r²SCAN predicts that the (010) surface of In4GaAs3Sb2 (space group Cm) (4.4 Å film) has an E_surf of 0.41 J/m².

vdW-DF2 gives the (001) surface of CaPdIn2 (space group Cmcm) (3.9 Å film) (remark: doubtful: it includes the strain energy of another functional's geometry) an E_surf of 0.67 J/m².

vdW-DF-cx gives the (10-10) surface of SrCu3Si2 (space group P63/mmc) (3.5 Å film) (remark: doubtful: it includes the strain energy of another functional's geometry) an E_surf of 1.55 J/m².

WC gives the (010) surface of Ag2TlAsS4 (space group I222) (10.2 Å film) (remark: doubtful: it includes the strain energy of another functional's geometry) an E_surf of 0.22 J/m².